DFT results

[DFT (PBEsol)] Si replacing Cu at the (112)[1-10] STGB in θ-CuAl2, 0.83 nm² per solute atom (remark: not checked against measurements): segregation energy from a substitutional site in bulk CuAl2 (negative if bound) (most stable site) = 0.20 eV